Computed values

Ru2FeNiAl4 in P4mm by LAK -> electronic density of states near the Fermi level (within about 0.2 eV) 0.450 states/eV per atom, near-EF spin polarization -24.61 %, maximum spin magnetic moment on a single atom 2.378 Bohr magnetons
HfPd₂In in P4/mmm, no. 123, +1.5% axial strain in the [100] direction by DFT (PBEsol) -> electronic density of states near the Fermi level (within about 0.2 eV) 0.508 states/eV per atom, ⟨vF⟩ 4.099 10⁵ m/s, E(ε) − E(0) 1.084 meV per atom, longitudinal stress in uniaxial tension (+) or compression (−) 1.082 GPa
CeAu₂Ga₂ in I4/mmm, no. 139 by OFR2 (remark: doubtful) -> electronic density of states near the Fermi level (within about 0.2 eV) 0.897 states/eV per atom, maximum spin magnetic moment on a single atom 0.854 Bohr magnetons
YSc₂Pd₃ in P4/mmm, no. 123, under biaxial strain of +1.6% in the (001) plane, other dimensions fixed by WC -> electronic density of states near the Fermi level (within about 0.2 eV) 0.694 states/eV per atom
VMnFeIn in F4̄3m, no. 216 by WC (remark: doubtful) -> electronic density of states near the Fermi level (within about 0.2 eV) 0.719 states/eV per atom, ⟨vF⟩ 1.782 10⁵ m/s, near-EF spin polarization -82.96 %, maximum spin magnetic moment on a single atom 1.057 Bohr magnetons
LaYCu₂Si₂ in P3̄m1, no. 164 by BEEF-vdW -> electronic density of states near the Fermi level (within about 0.2 eV) 0.319 states/eV per atom
Ta₄Au in Fmmm, no. 69 by MS-B86bl -> electronic density of states near the Fermi level (within about 0.2 eV) 0.958 states/eV per atom
BaAg2Ge2 in I4/mmm, +2.4% uniaxial strain along [100] by LDA (VWN) -> electronic density of states near the Fermi level (within about 0.2 eV) 0.379 states/eV per atom